Calculated properties

The (101) face of lanthanum ruthenium phosphide (LaRu₂P₂) [I4/mmm] (7.5 Å film) was studied in r2SCAN+rVV10, where its D(E) averaged from about 0.2 eV below to about 0.2 eV above EF equals 0.717 states/eV per atom. A neutral V_Co center in cobalt zirconium silicide (Co₂ZrSi₂) [I4/mmm] (25-atom cell) was studied in DFT-PBE, where its D(E) averaged from about 0.4 eV below to about 0.4 eV above EF equals 0.572 states/eV per atom. Within PET-OMat-S (machine-learned potential), a neutral V_As center in a sheet of As₂Se₃ (30-atom cell, As-rich) (remark: doubtful: it relaxed to a cell whose proportions differ from the given one's by over 8%) is found to have a formation energy of 1.2 eV. A neutral V_P center (4-fold site) in niobium phosphide (NbP₂) [C2/m] (36-atom cell) was studied in DFT-PBE (remark: doubtful), where its total spin magnetic moment of the cell equals 0.001 μB and its maximum site-projected spin moment equals 0.000 μB. Within MACE-MPA-0 (machine-learned potential), the (100) face of MgSiO₃ [C2/m] (18.9 Å film) is found to have a surface energy per unit area of 0.2 J/m2. Within optB88-vdW, the (001) face of tungsten titanium oxide (WTiO₄) [P2₁/c] (9.9 Å film) (remark: doubtful: it includes the strain energy of another functional's geometry) is found to have a surface energy per unit area of 1.1 J/m2. A two-dimensional crystal of rucklidgeite (PbBi₂Te₄) [R3̄m] (2 layers) was studied in r2SCAN+rVV10, where its CBM effective mass equals 0.11 m₀. A neutral Zrᵢ center in ordered Hf₀.₂₅Zr₀.₇₅O₂ [I4̄2m] (24-atom cell) was studied in HSE06@PBE, where its calculated largest gap near EF equals 2.926 eV and its calculated gap between the highest occupied and lowest unoccupied levels equals 1.179 eV. Within HSE06+D3(BJ), a (111)-oriented slab of silver oxide (Ag₂O) (about 11 Å thick) is found to have a calculated Eg^dir of 1.495 eV. The (0001) face of hcp Fe [P6₃/mmc] (5.8 Å film) was studied in DFT-PBE (remark: doubtful), where its calculated Eg equals 0.0 eV. Experiment gives bulk Fe (phase not stated) a band gap of 0 eV (a metal, no gap). Within RPBE, cesium potassium sodium selenide (CsKNa₂Se₂) [P4̄m2] (remark: doubtful: it includes the strain energy of another functional's geometry) is found to have an energy of mixing ΔE_mix (reference states: KNaSe and CsNaSe, both in space group F4̄3m) of 8.765 meV atom⁻¹. Within DFT-PBEsol, a Hg_Cu center in stannite Cu₂ZnSnSe₄ (1 in 8) is found to have an a-axis length of 5.740 Å, a c lattice constant of 11.37 Å, an average distance from the dopant site to its 4 nearest neighbors of 2.638 Å and a relative change in volume per atom of 2.968 %. The (110) face of zinc-blende GaAs [F4̄3m] (4.0 Å film) was studied in DFT-PBEsol, where its surface energy per unit area equals 0.6 J/m2. Experiment gives it a surface energy of 0.87 J/m² ((110) face, fracture energy, fracture experiments). ordered Cs₀.₈₇₅K₀.₁₂₅F [Fm3̄m] was studied in DFT-PBEsol, where its energy of mixing ΔE_mix (reference states: CsF and KF, both in space group Fm3̄m) equals 12.61 meV atom⁻¹. A sheet of HfTe2 [P-3m1] (2 layers) was studied in DFT (LDA), where its D(E) averaged from about 0.2 eV below to about 0.2 eV above EF equals 0.282 states/eV per atom. The (0001) face of rhombohedral In₂O₃ (7.3 Å film) was studied in HSE06@PBE, where its CBM depth below vacuum equals 4.9 eV. As measured, In2O3 (Ia-3) has an electron affinity of 4.5 eV. A Bi_Si center (site 1 of 2) in HfZrSi₂O₈ [I4̄m2] (1 in 6) was studied in DFT-PBEsol, where its a-axis length equals 6.613 Å, its c lattice constant equals 6.129 Å, its average distance from the dopant site to its 4 nearest neighbors equals 2.054 Å and its relative change in volume per atom equals 3.296 %. Li₂CPN [Fmm2] was studied in DFT-PBEsol, where its energy of mixing ΔE_mix (reference states: Li₂CN₂ and Li₂CP₂, both in space group I4/mmm) equals 61.44 meV atom⁻¹. ordered CdSe₀.₅S₀.₅ [P4̄m2] was studied in DFT-PBE, where its bulk modulus K equals 50 GPa. A two-dimensional crystal of NiO₈ICl [R3] (1 layer) was studied in DFT (LDA), where its net magnetization equals 0.2 μB per atom. A Ga_Ge center (next to 2 Ge and 2 Si) in CGe₄Si₇ [Cm] (12.5% Ga) was studied in DFT-r2SCAN, where its a-axis length equals 14.12 Å, its cell parameter along the b axis equals 3.710 Å, its c lattice constant equals 9.077 Å, its average distance from the dopant site to its 4 nearest neighbors equals 2.364 Å and its relative change in volume per atom equals -0.212 %. Within DFT-r2SCAN, a Cl_Se center in a sheet of WMoS₂Se₂ (under +2.25% of biaxial strain in its plane, 25% Cl) (remark: doubtful) is found to have a work function of 4.2 eV. lead zirconium titanium oxide (Pb₂ZrTiO₆) [P4mm] was studied in DFT-HSE06, where its calculated largest gap near EF equals 3.496 eV and its calculated gap between the highest occupied and lowest unoccupied levels equals 3.496 eV. Within PBE+D3(BJ), Ga₃P₃H₂ [R3m] is found to have a volume per atom of 17 Å3/atom. Mn substituting for Fe in FeAlO3 [R32] (1 in 8) was studied in AM05+U, where its total spin magnetic moment of the cell equals 0.999 μB and its maximum site-projected spin moment equals 4.236 μB. A neutral Al vacancy (site 1 of 2) in BaPbAl4Te8 [P422] (28-atom cell) was studied in DFT-PBE, where its mean outward relaxation of the nearest neighbours around the defect equals 0.121 Å and its largest host-atom relaxation distance equals 0.165 Å. Within PET-MAD-S 1.6 (machine-learned potential), the (010) face of indium gallium aluminum phosphide (InGaAlP₃) [Imm2] (8.0 Å film) is found to have a surface energy per unit area of 0.8 J/m2. Within DFT-PBEsol, a sheet of FePTe3 (remark: doubtful) is found to have a work function of 4.8 eV. Within DFT (LDA), the (0001) face of β-Si₃N₄ [P6₃/m] (7.3 Å film) is found to have a CBM depth below vacuum of 4.2 eV. Measurements on Si3N4 (amorphous) find an electron affinity of 2.1 eV. A two-dimensional crystal of BiSb₃Te₆ was studied in PW91, where its calculated largest gap near EF equals 0.730 eV and its calculated gap between the highest occupied and lowest unoccupied levels equals 0.730 eV. Within DFT-PBE, the (101̄0) face of C14 ZrAl₂ [P6₃/mmc] (9.2 Å film) is found to have a calculated Eg of 0.0 eV. Experiment gives bulk ZrAl2 (P63/mmc) a band gap of 0 eV (a metal, no gap). The (001) surface of B20 NiSi [P213] (6.7 Å film) was studied in DFT (LDA) (remark: doubtful: it includes the strain energy of another functional's geometry), where its surface energy per unit area equals 1.4 J/m2.